| Formula | Space group | System | Method | Remark | Result |
|---|---|---|---|---|---|
| Li4MgZn2S5 | P-4m2, no. 115 | P-for-S substitution (P_S) | the study of a defect (r2SCAN, along one configuration coordinate) | - | total Huang-Rhys (HR) factor of the defect centre 15.0 |
| beryllium telluride | P6_3mc, no. 186 | Sb-for-Te substitution (Sb_Te) | the study of a defect (r2SCAN+rVV10, along one configuration coordinate) | - | total Huang-Rhys (HR) factor of the defect centre 4.8; width of the acceptor-related luminescence band at room temperature 0.31 eV |
| NaAgBeSiS4 | Pc, no. 7 | P-for-S substitution (P_S) | the study of a defect (r2SCAN, along one configuration coordinate) | - | total Huang-Rhys (HR) factor of the defect centre 9.1; width of the acceptor-related luminescence band at room temperature 0.39 eV |
| MgCdTe2 | P-4m2 | Sb on Te's site | the study of a defect (r2SCAN+rVV10, along one configuration coordinate) | - | total Huang-Rhys (HR) factor of the defect centre 16.5; width of the acceptor-related luminescence band at room temperature 0.36 eV |
| ZrSi2O6 | C2/c, no. 15 | N-for-O substitution (N_O) | the study of a defect (r2SCAN, along one configuration coordinate) | - | total Huang-Rhys (HR) factor of the defect centre 17.1; width of the acceptor-related luminescence band at room temperature 0.75 eV |
| BaGeSi3O9 | P-6c2 | N on O's site | the study of a defect (r2SCAN, along one configuration coordinate) | - | total Huang-Rhys (HR) factor of the defect centre 16.4 |
| MgCd2Se2S | Cmc2_1, no. 36 | As-for-Se substitution (As_Se) | the study of a defect (r2SCAN+rVV10, along one configuration coordinate) | - | total Huang-Rhys (HR) factor of the defect centre 12.5; width of the acceptor-related luminescence band at room temperature 0.31 eV |
| tetraarsenic trisulfide | Pnma, no. 62 | P-for-S substitution (P_S) | the study of a defect (r2SCAN+rVV10, along one configuration coordinate) | relaxed again to a volume 9% larger than its try's | total Huang-Rhys (HR) factor of the defect centre 6.2; width of the acceptor-related luminescence band at room temperature 0.24 eV |
| HfZrN2IBr | P2, no. 3 | C-for-N substitution (C_N) | the study of a defect (r2SCAN+rVV10, along one configuration coordinate) | - | total Huang-Rhys (HR) factor of the defect centre 4.8; width of the acceptor-related luminescence band at room temperature 0.33 eV |